Formula	Space group	Method	Remark	Result
orthorhombic K2MnNiO3	P212121, No. 19	DFT-r2SCAN	-	largest spin moment on one atom 4.420 μB
trigonal In2ZnSnO4	P-3m1, No. 164	MACE-MPA-0 (machine-learned potential)	doubtful: it relaxed to a cell whose proportions differ from the given one's by over 8%; without LO-TO splitting	top optical phonon 554 cm⁻¹